TiV2O6 (Cm) by r²SCAN+U -> max. atomic moment 0.78 μB, Js 0.00 T, energy advantage of parallel spin alignment over the best alternative arrangement -1 meV per magnetic atom
manganese distannide (MnSn2) (I4/mcm) by DFT-r2SCAN -> max. atomic moment 3.58 μB, Js 0.00 T, absolute DOS spin polarization at EF 0.00 %, energy advantage of parallel spin alignment over the best alternative arrangement -78 meV per magnetic atom [measured: ordered moment 2.3 μB (tetragonal, for Mn, neutron diffraction)]
Fe11ReY (Imm2) by DFT-r2SCAN -> max. atomic moment 2.97 μB, Js 1.83 T, absolute DOS spin polarization at EF 18 %, energy advantage of parallel spin alignment over the best alternative arrangement 51 meV per magnetic atom
V3NaO7 (C2) by DFT-r2SCAN (remark: the magnetic order is undecided) -> max. atomic moment 1.35 μB, Js 0.17 T, energy advantage of parallel spin alignment over the best alternative arrangement 3 meV per magnetic atom